First-principles data

Ni3PtSi4 (P21/m), (011) surface, no spin | r2SCAN | work function φ: 4.76 eV
NiCu8 (P-3m1), (01-11) surface | r2SCAN | work function φ: 4.66 eV
In2SbTe3 (Immm), (001) surface | RPBE | work function φ: 4.27 eV
trigonal Ga2Ni2Ge (01-11) surface (P-3m1), non-spin-polarized | r2SCAN | work function φ: 4.29 eV
orthorhombic Pt2ScSi (130) surface (Cmcm) | r2SCAN+rVV10 | work function φ: 4.45 eV
TlCu4Se3 (P4/mmm), (102) surface | PBEsol | work function φ: 4.80 eV
monoclinic Ti4ZrN (111) surface (C2/c) | r2SCAN | work function φ: 3.73 eV
hexagonal IrCo3Sc2 (10-11) surface (P63/mmc) | r2SCAN | work function φ: 3.37 eV